DFT results

formula	symmetry	method	formation energy from the elements [eV per atom]
triclinic SrRu2SiBi2	P1, no. 1	r²SCAN	-0.50
monoclinic PdTa2O7	P21/c, no. 14	r2SCAN+rVV10	-2.23
Hf2Mn2AlC3	P63/mmc	r²SCAN	-0.53
orthorhombic AgScMoO5	Cmce, no. 64	r²SCAN	-2.29
MgVCoPd5	P4/mmm	PBEsol	-0.37
Ba2NiSeO6	P63mc	HSE06	-1.82
NaLiCuOF2	Amm2	r²SCAN	-2.22
monoclinic SiP2O7	C2/c, no. 15	r²SCAN	-2.47
BiCrBPTe6	R-3	r2SCAN+rVV10	-0.18
tetragonal ZnBeO2	P42/mmc, no. 131	r2SCAN+rVV10	-1.82
rhombohedral Rb2Sr2Au3Bi	R-3m, no. 166	r2SCAN+rVV10	-0.59
orthorhombic NiGaO3	Pnma, no. 62	r2SCAN+U	-1.56